Task: estimate the harmonic transition-state theory on RPBE//rev-vdW-DF2 result for Al(CH3)Cl* dissociation to Al(CH3)* + Cl* on the (110) face of the γ phase of TiAl, Al-terminated.
Answer: log10 of the forward rate constant in s⁻¹ (200 °C) 11.0, log10 of the forward rate constant in s⁻¹ (300 °C) 11.3, log10 of the forward rate constant in s⁻¹ (400 °C) 11.6 and log10 of the backward rate constant in s⁻¹ (300 °C, per site at unit coverages) 11.9

Q: What does PBE0-D3(BJ)//ωB97X-D3(BJ) give for the gas-phase dissociative ionization e⁻ + SiMe2F2 → SiMeF2 + CH3⁺ + 2 e⁻ (remark: not checked against measurements)?
A: The thermochemical threshold energy at 0 K is 14.02 eV.

Q: What does transition-state theory on rev-vdW-DF2//r2SCAN+rVV10 give for the reaction Ru(chd)(CO)3 → Ru(chd)(CO)2* + CO* (Ru(chd)(CO)3 = tricarbonyl(1,3-cyclohexadiene)ruthenium) on clean Mo(110) (A = 1.12 nm², P = 10 Pa) (remark: this method missed its lab check on sticking probabilities)?
A: The Arrhenius activation energy of the reaction from the adsorbed state (250 °C) is 0.40 eV, the log10 of the rate constant of the reaction from the adsorbed state in s⁻¹ (250 °C) is 9.2, the log10 of the reverse rate constant in s⁻¹ (250 °C) is 7.8 and the log10 of the forward rate per site in s⁻¹, ignoring the reverse reaction (250 °C) is 4.2.

Task: estimate the RPBE at r2SCAN's lattice result for Si on Ga's site in β-Ga2O3 (C2/m) (charge +1, at a 4-fold site of Ga, Cs symmetry, local vibrational mode: the 2nd highest of 4) (remark: its lab check passed, but had no case like this).
Answer: harmonic wavenumber 874 cm-1

Q: What does r2SCAN give for an In atom (bonded to 4 O; 3.52 Å from the defect) at an O vacancy (charge 0; the missing O was bonded to 3 In and 1 Zn; nearest metals Zn at 1.7 Å, In at 2.1 Å, In at 2.1 Å, In at 2.6 Å and In at 3.5 Å) in amorphous InGaZnO_x (In/Ga/Zn molar ratio 2/1/1) (remark: such values missed their lab check, which had only other elements; a learned potential made the glass)?
A: The quadrupole coupling C_Q of ¹¹⁵In is 264 MHz and the field-gradient asymmetry η is 0.81.

Q: What does r2SCAN+rVV10 give for SiH4 adsorbed on Si(100)-(2×1), with one OH and one H on each dimer, and every OH on the same side of the row (coverage 0.85 per nm², intact)?
A: The deformation energy of the surface is 0.02 eV, the deformation energy of the adsorbate is 0.01 eV, the interaction energy of the deformed adsorbate and surface is -0.29 eV, the nonlocal dispersion term of the adsorption energy is -0.16 eV, the zero-point energy change on adsorption is 0.06 eV and the highest harmonic wavenumber of the adsorbate is 2253 cm-1.

Task: estimate the ωB97M-V//ωB97X-D3(BJ) result for the gas-phase dissociation YEtCl2⁻ (rearranged) → YCl2 + C2H5⁻ (remark: not checked against measurements).
Answer: dissociation energy at 0 K 4.04 eV

Q: What does r2SCAN give for an O atom (bonded to 1 Ga and 3 Zn; 3.56 Å from the defect) at an O vacancy (charge 0; the missing O was bonded to 4 Zn; nearest metals Zn at 1.6 Å, Zn at 1.7 Å, Zn at 1.7 Å, Zn at 1.9 Å and Zn at 3.7 Å) in amorphous Ga-Zn oxide (Ga:Zn = 1:5) (remark: such values missed their lab check; a learned potential made the glass)?
A: The quadrupole coupling C_Q of ¹⁷O is -3.03 MHz and the field-gradient asymmetry η is 0.66.